First-principles data

crystal & symmetry & functional & volume [Å³/atom] \\
\hline
MgHf3N4 & Pm-3m & r2SCAN & 11 \\